{"compound": "a-ZnSnO (atomic ratio Zn:Sn:O = 20:20:60)", "system": "Na interstitial, averaged over sites, E_F = E_VBM, μ_Na from bcc Na", "method": "r²SCAN", "remark": "the same calculation in HSE06 failed its lab check; a learned potential made the glass", "formation energy (charge +1) [eV]": -2.89}
{"compound": "a-Ge–Sb–Se–S (14 at.% Ge, 20 at.% Sb, 50 at.% Se and 16 at.% S)", "method": "r2SCAN+rVV10", "remark": "a learned potential made the glass", "density [g/cm³]": 4.42}